Calculated properties

At the r2SCAN+rVV10 with HSE06 band edges level, a film of AuSn(10-10) on La2SiO5(010) (remark: this method failed a lab check: a barrier's change between two metals on one substrate) shows a Schottky barrier height for electrons of 2.48 eV and a Schottky barrier height for holes of 3.77 eV. According to r2SCAN+rVV10 with HSE06 band edges, I41/amd HfSiO4(110) on Pnma Ca2Ge(100) has an E_v(HfSiO4) - E_v(Ca2Ge) of -5.78 eV and an E_c(HfSiO4) - E_c(Ca2Ge) of 0.813 eV. According to r2SCAN+rVV10 with HSE06 band edges, a film of Ag(100) on BP(100) (remark: this method failed a lab check: a barrier's change between two metals on one substrate) has a Schottky barrier height for electrons of 1.26 eV and a Schottky barrier height for holes of 0.690 eV. At the r2SCAN+rVV10 with HSE06 band edges level, a SrGa2Te4(110)/WSe2(0001) junction, coincidence cell 2 shows an E_v(SrGa2Te4) - E_v(WSe2) of -0.799 eV and an E_c(SrGa2Te4) - E_c(WSe2) of -1.37 eV.